DFT results

Si diffusion along the Σ9 (114)[1-10] symmetric tilt grain boundary in bcc W / DFT (PBEsol) (remark: the same calculation in r2SCAN missed its lab check; may depend on the cell's width) / Si interstitial(cy) migration barrier along [22-1]: 4.23 eV